| Formula | Space group | System | Functional | Remark | Result |
|---|---|---|---|---|---|
| a-InGaZnO4 (low density, 4.75 g/cc) | - | Zn atom (bonded to 4 O at 1.89 to 2.09 Å), quenched structure 8, no defects | r2SCAN | such values missed their lab check; a learned potential made the glass | nuclear quadrupole coupling constant C_Q of ⁶⁷Zn 25.5 MHz; asymmetry parameter of the nuclear quadrupole interaction 0.39 |
| wurtzite GaN with Be on 16.7% of the cation sites and Si on 16.7% of the cation sites | - | stress-free, one quasi-random Ga32Be8Si8N48 cell | PBEsol | the same calculation in r2SCAN+rVV10 missed its lab check | electronic dielectric constant in the basal plane 5.46; high-frequency dielectric constant parallel to the c axis 5.67 |
| LiNbO3-type LiTaO3 | - | aluminum on the tantalum site, at the chemical-potential limit giving the lowest formation energy, Δμ(Al) = -6.71 eV, Δμ(Ta) = -8.47 eV (elemental references) | r2SCAN with HSE06 band edges + a polaron self-interaction correction | not checked against measurements | formation energy (charge -1, Fermi level at VBM) 4.90 eV |
| AlH3 on Al/Rh-terminated RhAl(110) | - | - | rev-vdW-DF2 | this method missed its lab check | surface binding energy of the adsorbate, E_b (negative if bound) -3.24 eV; formation energy from bulk Al and gaseous H2 -1.86 eV |
| intermediate of the gas-phase reaction HfCpCl3 + HOSiH2OSiH2OH → Hf(OSiH2OSiH2OH)Cl3 + CpH | - | singlet, whose only reacting bonds are the old Hf-C and the old H-O and the new Hf-O and the new H-C; path: direct proton transfer from the second OH; second reactant: a molecular model of a pair of neighbouring silanols; surface modeled: silica | ωB97M-V//ωB97X-D3(BJ) | not checked against measurements | relative enthalpy ΔH at 298 K (isolated reactants taken as zero) -81.3 kJ/mol |
| tetragonal (P42/nmc) Hf0.5Zr0.5O2 with La on 6.25% of the cation sites and Ta on 6.25% of the cation sites | - | stress-free, one quasi-random Hf14Zr14La2Ta2O64 cell | LDA | the same calculation in r2SCAN+rVV10 missed its lab check | ⟨ε^S⟩, static relative permittivity 51.9; smallest principal component of the clamped static dielectric tensor 23.8; intermediate principal low-frequency dielectric constant at constant strain, ionic plus electronic 58.3; largest principal static dielectric constant at fixed strain 73.6 |
| amorphous multicomponent oxide with In, Ga and Zn cations in a mole ratio of 3:1:2 | - | Zn atom (neighbours O at 1.83, 1.90 and 1.92 Å; nearest metal Zn at 2.83 Å; 2.49 Å from the defect) at an O vacancy (charge +2; the missing O was bonded to 2 In and 2 Zn; nearest metals Zn at 1.9 Å, In at 2.2 Å, In at 2.3 Å, Zn at 2.5 Å and In at 3.6 Å) | HSE06 ΔSCF on r2SCAN geometries | not checked against measurements; a learned potential made the glass; without the cell's charged background, about 0.2 eV higher per unit of positive charge | E_B(Zn 2p) − ⟨E_B(Zn 2p, defect-free film)⟩ 0.52 eV |
| HfI4 on OH-terminated 4H-SiC(0001), all top-layer Si dangling bonds capped by OH | - | non-dissociative adsorption, θ = 1.02 nm⁻² | RPBE-D3//r2SCAN+rVV10 | not checked against measurements; an idealized termination | adsorption energy, negative when adsorption is favourable -0.28 eV |
| monoclinic HfO2(010) between Mo(110) electrodes | - | O atom (bonded to 3 Hf at 2.06 to 2.10 Å; 3.5 Å into the monoclinic HfO2(010) from the electrode's outer plane) in a stack | r2SCAN | one small model of the interface | Bader charge on O in the ground state -1.34 e; number of electrons gained by the core-ionized atom in bands within ~1 eV of E_F 0.00 |
| silver cluster containing 3 atoms, supported on tungsten(110) | - | lowest-energy geometry found, no chemical reaction with the support | PBEsol | the same calculation in r2SCAN+rVV10 missed its lab check | E_b = [n E_adatom/slab − E_cluster/slab − (n − 1) E_slab]/n 0.09 eV; E_(N−1) + E_1 − E_N (adsorbed clusters and isolated adatom) 0.17 eV; energy per atom above the bulk-metal reference -0.11 eV; per-atom atomisation energy of the adsorbed cluster into gas-phase atoms, leaving the clean slab 3.20 eV |
| cleavage of the Nb–O bond by aqueous OH⁻ in the NbO(OH)2-ONbO(OH)2 cluster model of Nb2O5 | - | hydrolysis reaction, 3 additional explicit waters, etchant concentration 1 mol/L | LC-ωPBE-D3(BJ)/SMD//B3LYP-D4 | this method missed its lab check; includes the metal's uptake of water; the metal may hold too few waters; forms with a further bridge, which can be much lower, were left out | G(reactant complex) − G(separated reactants) at 25 °C -73.6 kJ/mol; ΔG‡ (Nb–O cleavage, 25 °C, vs. separated reactants) -12.7 kJ/mol; free energy of the product complex with respect to the isolated reactants at 25 °C -16.9 kJ/mol |
| gas-phase reaction GeH2 → Ge + H2 | - | - | PBE0-D3(BJ) | not checked against measurements | reaction enthalpy at 298 K 126.4 kJ/mol; reaction entropy at a temperature of 298 K and a pressure of 1 bar 78 J/(mol K) |
| orthorhombic PtGe2 | Pnnm, #58 | r²SCAN geometry, c < a < b setting | r2SCAN | - | G/A (ballistic) across (111) 0.431 ×10¹⁵ S/m² |
| α-quartz SiO2 | P3_221, #154 | chromium on the silicon site, charge -1, spin 3/2, about C2 symmetry, nucleus: Si with 4 O at 1.58 to 1.63 Å, 3.16 Å from the atom with the most spin, mean of 2 alike | r2SCAN on HSE06 geometries | - | Voronoi spin population of the atom 0.009 electrons |
| Ge(110) covered with hydrogen except at the reacting site | - | band of the antisymmetric P-H stretch of PH2 bonded to Ge (one mode per cell) at the reacting site after the step PH3(g) → PH2* + H* (at two bonded surface atoms (bare Ge and bare Ge)), cell area 1.4 nm² | r2SCAN+rVV10 | not checked against measurements; this method's intensities are noisy on Si and Ge, and weak ones by twofold or more; the product may have lower forms | absolute IR intensity A per cell (E-field perpendicular to the surface) 0.0 km/mol |
| the reaction HfCl3* → HfCl2* + Cl* on Si-terminated HfSi(210) (axes b < c < a) | - | - | harmonic transition-state theory on r2SCAN+rVV10//rev-vdW-DF2 | the same calculation in rev-vdW-DF2 missed its lab check on barriers | log10 of the forward rate constant in s⁻¹ at 200 °C 2.1; log10 of the forward rate constant in s⁻¹ at 300 °C 3.9; log10 of the forward rate constant in s⁻¹ at 400 °C 5.1; log10 of the reverse rate coefficient in s⁻¹ per surface site at 300 °C, for unit coverages of the reacting species 9.9 |
| reaction Mo((CH3)3CN)(N(CH3)2)* → Mo((CH3)3CN)* + N(CH3)2* on Mo(111) | - | - | optB88-vdW//rev-vdW-DF2 | this method puts whole depositions too far uphill | surface reaction energy ΔE, each adsorbate in its own cell 0.45 eV |
| single gas-phase pair of neutral Cl and Xe atoms | - | zero of energy at infinitely separated atoms, lowest electronic state obtained | scalar-relativistic r2SCAN | not checked against measurements | interaction energy ΔE_int at 0.6 Å 968.7 eV; interaction energy ΔE_int at 0.7 Å 585.9 eV; interaction energy ΔE_int at 0.8 Å 376.9 eV; interaction energy ΔE_int at 0.9 Å 254.8 eV; interaction energy ΔE_int at 1 Å 175.6 eV; interaction energy ΔE_int at 1.1 Å 122.1 eV |
| reaction acac* → CH3C(O)CHC(CH2)O* + H* on Si-terminated IrSi(011) (axes b < a < c) | - | acac: acetylacetonate | RPBE//rev-vdW-DF2 | not checked against measurements | surface reaction energy ΔE, each adsorbate in its own cell -0.15 eV |
| amorphous Si3N4 with 4.3 NH2 and 4.3 NH per 100 Å² of surface | - | Mo(CO)6 adsorbed on a full inhibitor layer of 2,2,6,6-tetramethyl-3,5-heptanedione (enol) (bound by Hthd + NH2* → C11H19O2* + NH3; 1.7 per nm²), 1.16 nm² supercell | optB88-vdW//r2SCAN+rVV10 | not checked against measurements; one patch of a glass that a learned potential made; the slab has a lower form | adsorption energy of the intact molecule, negative when bound -0.59 eV |
| thermal ALD of Ru on Ru(0001) from Ru(CH2CHCH2)2(cod), then CH3OH | - | doses: 10 Pa for 2 s then 100 Pa for 10 s, with 5 s purges, cod: 1,5-cyclooctadiene | a mean-field microkinetic model on optB88-vdW//rev-vdW-DF2 (worse than guessing on published processes) | this model missed its lab check; the model has no sink for the precursor's carbon, so any that stays limits growth; no growth of Ru, with solid C favoured; that may be false, as this functional puts deposition too far uphill | net Ru loading per cycle at T = 100 °C 0.00 atoms/nm²; net Ru loading per cycle at T = 200 °C 0.00 atoms/nm²; net Ru loading per cycle at T = 300 °C 0.00 atoms/nm²; net Ru loading per cycle at T = 400 °C 0.00 atoms/nm² |
| a free-standing (210) film of 3 cation layers cut from antipolar orthorhombic (Pbca) ZrO2 | - | indexed on a 10.1 × 5.3 × 5.1 Å cell, bare | r2SCAN on r2SCAN+rVV10 geometries | not checked against measurements; it may have no barrier to the lower form; only metastable | specific surface energy (mean of both faces) 1.81 J/m^2; relative energy ΔE referenced to monoclinic P21/c bulk 1437.8 meV per cation; magnitude of the vacuum-level offset between the two faces 0.26 eV |
| calcium and niobium co-doped GaN, hexagonal BN-like polymorph with planarity enforced, 4.17% and 2.08% of cation sites respectively | - | zero stress, one Ga45Ca2NbN48 special quasirandom structure (SQS) | r2SCAN+rVV10 | - | volume per cation 22.61 Å^3; unit-cell c/a ratio 1.404 |
| Al-doped polar orthorhombic ZrO2 (Pca2₁) with Al on 6.25% of cation sites and charge-compensating vacancies on 1.56% of O sites | - | zero external stress, one Zr30Al2O63 SQS supercell, one domain, index 1 for the long axis and 3 for the polar axis, pointing along P relative to fluorite | LDA | not checked against measurements; functionals disagree widely | piezoelectric stress coefficient e33 -2.04 C/m2 |